With LAK with a full core hole on r2SCAN geometries, we obtain for an O atom (neighbours Zn at 1.91 Å (which has 4 O), Zn at 1.97 Å (4 O), In at 2.02 Å (6 O)) in a-InGaZnO$_{4}$ (cooling rate 3 K/ps) (1 eV broadening applied, energies calibrated with the experimental ZnO peak, for defect-free quenched realization 2 after reorganising to a lower-energy structure) (remark: such values missed their lab check; a learned potential made the glass) a leading-edge position of the O K-edge XAS at σ$_{abs}$ = 0.25 Mb of 531.48 eV, a centre of gravity of the oxygen K-edge X-ray absorption spectrum over 528–548 eV of 538.48 eV, a location of the 1st of 5 maxima in the O K-edge absorption cross-section of 533.9 eV, an O K-edge XAS peak position (peak 2 of 5) of 536.9 eV, an E$_{peak}$ (O K-edge absorption, peak 3 of 5) of 538.7 eV and an O K-edge XAS peak position (4th of 5 peaks) of 542.7 eV.